DFT results

| compound | space group | system | functional | remark | result |
|---|---|---|---|---|---|
| monoclinic Si₂GeC | Cm, monoclinic | - | DFT (PBEsol) | - | lattice constant a 12.60 Å; lattice constant b 3.451 Å; lattice constant c 6.121 Å; density 3.884 g/cm³; mean distance to the nearest neighbour 2.039 Å; β of the conventional cell 115.2 ° |
| Hf2SSeTe2 | Cm | sheet, 2 layers | PBE+D3(BJ) | doubtful | work function 4.81 eV |
| monoclinic SnSi₅C₆ | Cm, monoclinic | - | GFN1-xTB (tight binding) | - | bulk modulus 195 GPa |
| rhombohedral Li₆AgZn | R-3m, rhombohedral | neutral Li-on-Ag antisite, 32-atom supercell | r²SCAN+SOC | - | density of states within about 0.4 eV of the Fermi level 0.397 states/eV per atom |
| IrCo₂Ni | - | (100) surface slab, ~10 Å thick ({100} of the parent tetragonal lattice), outermost Co replaced by Pt | RPBE | - | density of states within about 0.2 eV of the Fermi level 1.316 states/eV per atom; spin polarisation near the Fermi level -36.14 %; largest spin moment on one atom 1.857 μB |
| tetragonal Al₂Ga₃P₅ | I-4m2, tetragonal | (1 0 0)-oriented surface, film thickness 5.8 Å | DFT (PBE) | - | ionization potential 5.53 eV |
| orthorhombic Nb₃CN₂ | Immm, orthorhombic | (0 0 1)-oriented surface, film thickness 9.5 Å | DFT (PBEsol) | - | work function 3.51 eV |
| Ta3NbO10 | Pm | neutral O vacancy (site 3 of 10), 28-atom cell, from the pure elements | DFT (PBEsol) | doubtful: it includes the strain energy of another functional's geometry | formation energy 6.20 eV |
| Rb4ClF3 | Pm-3m | - | DFT (PBEsol) | - | volume 26.3 Å³/atom |
| Pt2AuAg | C2/m | - | DFT (PBEsol) | - | calculated band gap 0.00 eV |
| zincblende CdTe | F-43m, cubic | substitutional Cl on the Te site, substituted fraction x = 1/16 | PET-OMAD-S (machine-learned potential) | - | substitution energy -0.27 eV |
| portlandite (CaH₂O₂) | - | nanosheet, 3-layer | revPBE+D3(BJ) | - | ionization potential 4.71 eV |